Calculated properties

[HSE06 hybrid DFT] monoclinic HfO2 in P2_1/c, #14, pair made of a F-for-O substitution and a N-for-O substitution, most stable configuration of each charge state (remark: not checked against measurements): acceptor level (1-/0) above Ev = 5.66 eV, pressure coefficient of ε(0/-1) − EV = 14 meV/GPa, d[EC − ε(0/-1)]/dP = -13 meV/GPa
[r²SCAN+rVV10] H-terminated Si(111) (one H per surface Si atom), band of the antisymmetric Hf-Cl stretch of Cl bonded to Hf (2 modes per cell) at the reacting site after the step Si-H* + HfCl4 → Si-HfCl3* + HCl, in-plane cell area of 1.2 nm² (remark: the product may have lower forms): intensity-weighted average harmonic wavenumber = 398 1/cm
[r2SCAN meta-GGA] V_O–2H complex near the interface of a-HfO2 on a-InGaZn4O7, in the amorphous InGaZn4O7, 6.7 Å away from interface 1 (remark: one site in one model; a lower structure may be missing; the passivant doesn't stay bonded at the defect; includes a wider rearrangement of the stack; not checked against measurements): ΔE of the passivation reaction with H2 molecules as reference, EF = midgap of a-InGaZn4O7 (ΔE < 0 exothermic) = -1.64 eV
[harmonic transition-state theory on optB88-vdW//rev-vdW-DF2] decomposition of adsorbed Rh(acac)3 to adsorbed Rh(acac)2 and adsorbed acetylacetonate on the rhodium (111) surface precovered with 10.2 silicon atoms per square nanometer, 1.57 nm² cell, acac: acetylacetonate (remark: the same calculation in rev-vdW-DF2 missed its lab check on clean surfaces' barriers; the saddle is mainly another motion than the bond's breaking; may be too fast, as any rise to the separated fragments isn't counted): base-10 logarithm of the forward reaction rate constant in s⁻¹ at 200 °C = 9.2, base-10 logarithm of the forward reaction rate constant in s⁻¹ at 300 °C = 9.9, base-10 logarithm of the forward reaction rate constant in s⁻¹ at 400 °C = 10.4, reactive sticking coefficient at 300 °C (log10) = 0.0
[RPBE//rev-vdW-DF2] the reaction CH3CCHCCH* → CH2CCHCCH* + H* on Al/Ir-terminated IrAl(110): ETS − EIS, with the adsorbed reactant as initial state = 1.06 eV
[r²SCAN+rVV10] short-circuited Al(001)/KNbO3(001)/Al(001) capacitor with a tetragonal P4mm film, 16 cation planes thick, ending in NbO2 below and KO above, fcc Al strained to fit the film, abrupt single-domain model, polarized away from the top interface, planes counted from the interface that the polarization points away from (remark: not checked against measurements; an electrode reconstructed): Bader charge averaged over the cations in cation plane 1 = 0.78 e, Bader charge averaged over the cations in cation plane 2 = 2.85 e, Bader charge averaged over the cations in cation plane 3 = 0.83 e, Bader charge averaged over the cations in cation plane 4 = 2.86 e, Bader charge averaged over the cations in cation plane 5 = 0.83 e, Bader charge averaged over the cations in cation plane 6 = 2.86 e
[PBEsol + Landauer transport] the Σ29 (423)[11-2] symmetric tilt grain boundary in fcc Ag (remark: the same calculation in r2SCAN missed its lab check): specific resistance = 0.249 fΩ m², electron reflection coefficient R (mean) = 17.8 %, ballistic Landauer conductance per unit area = 0.7154 ×10¹⁵ S/m²
[PBE0-D3(BJ)//ωB97X-D3(BJ)] H-loss channel forming P(NH2)⁻ in DEA to gaseous PH(NH2) (remark: not checked against measurements; a structure keeps a stray imaginary mode): thermochemical threshold at 0 K = 2.64 eV
[dielectric-dependent range-separated hybrid r²SCAN] freestanding hexagonal BN monolayer with one B atom replaced by O and one H atom adsorbed next to it (remark: such values missed their lab check): double acceptor level (2-/1-) above Ev = 7.86 eV, ε(-1/-2) vs. vacuum = 0.01 eV
[GGA-PBEsol] bare AlN(10-10), band of the symmetric C-H stretch of CH3 bonded to N (2 modes per cell) at the reacting site after the step SiMe3(NMe2) → SiMe3* + NMe2*, in-plane cell area of 0.9 nm² (remark: the product may have lower forms): mean bond distance of the stretching bonds = 1.115 angstrom
[r²SCAN+rVV10] La/Ti co-doped ZrO2 (12.5/6.25 cat.%, antipolar o-phase, Pbca) with 3.12% of its O sites vacant for charge balance, σ = 0, single SQS configuration, Zr26La4Ti2O62 (remark: not checked against measurements): pseudocubic short-axis length = 5.094 angstrom, intermediate-length cell edge in the pseudocubic setting = 5.170 angstrom, long-axis lattice parameter of the pseudocubic cell = 5.296 angstrom
[HISS] a Si dangling bond (backed by two Si and one O) near the interface of HfO2 on Si(001), 0.6 Å into the Si from interface 2, the lower (001) face of Si against HfO2, total charge 0, reaction: Si-H → bare Si + H in a nearby bond (remark: one path at one site in one model; the same calculation in HSE06 missed its lab check): Ea,fwd = 2.93 eV, backward barrier = 0.61 eV, ΔE = E_final − E_initial = 2.32 eV